Crystal, Case, Method, Remark, "lg θ_eq for molecular adsorption at 400 °C, with no reactions considered"
monoclinic HfO2(001) after amination to coverages of 3.8 nm⁻² bridging NH2 and 3.8 nm⁻² bridging OH, "MoO2Cl2 adsorbed on a full inhibitor layer of aniline (bound by aniline + NH2* → C6H6N* + NH3; 3.8 per nm²), less one molecule per cell,, 1.06 nm² supercell, gas pressure 10 Pa", transition-state theory on rev-vdW-DF2//r2SCAN+rVV10, not checked against measurements; the slab has a lower form; with estimated vibrations, -6.1